Computed values

LaYGa2O6 in #155 by DFT (PBE) => lattice constant a 5.546 Å, lattice constant c 13.29 Å, density 6.519 g/cm³, mean distance to the nearest neighbour 2.061 Å, shortest distance from Ga to its first shell of neighbours 1.989 Å, longest distance from Ga to its first shell of neighbours 2.016 Å
In4TeSe2S in #156, ordered, space group P3m1, 25% unlike pairs by PET-OMat-S+D3(BJ) (machine-learned potential) => volume 30.1 Å³ per atom
Y2TaNbO8 in #5, +1.5% axial strain in the [001] direction by DFT (r2SCAN) => electron effective mass 3.30 electron masses
Zr2Rh4AlBi in R-3m by DFT (LDA) => density of states within about 0.2 eV of the Fermi level 0.414 states/eV per atom